| Formula | Case | Method | Remark | Result |
|---|---|---|---|---|
| an O vacancy near the interface of orthorhombic HfO2(100) on amorphous SiO2 | 1.9 Å into the amorphous SiO2 from interface 1, at a site bonded to 2 Si, Fermi level at the VBM of orthorhombic HfO2, against O2 molecules | HISS | one site in one model; the defect moves or rebonds away from this site; not converged with the cell's size; not checked against measurements | formation energy for a defect charge of +2 -0.52 eV |
| Hf(N(CH3)2)3(NH3)Cp adsorbed on Hf/N-terminated HfN(100) | - | r2SCAN+rVV10//rev-vdW-DF2 | the same calculation in rev-vdW-DF2 missed its lab check; some starts fell apart, so it may be short-lived | formation energy referenced to solid Hf and gas-phase CH4, NH3 and H2 6.76 eV |